Calculated properties

[r²SCAN] Ca3MgAl in Pm-3m: free-carrier plasma frequency = 3.34 eV, root mean square (RMS) electron velocity on the Fermi surface = 4.62 ×10⁵ m/s, ρλ = 21.8 ×10⁻¹⁶ Ω m²
[r2SCAN+rVV10] La₄Te₂S₃ in Cmce, orthorhombic: free-carrier plasma frequency = 1.01 eV, root mean square (RMS) electron velocity on the Fermi surface = 2.25 ×10⁵ m/s, ρλ = 116 ×10⁻¹⁶ Ω m², lowest Drude plasma frequency = 0.72 eV, maximum plasma frequency = 1.13 eV, ρλ along the most favorable axis = 90.6 ×10⁻¹⁶ Ω m²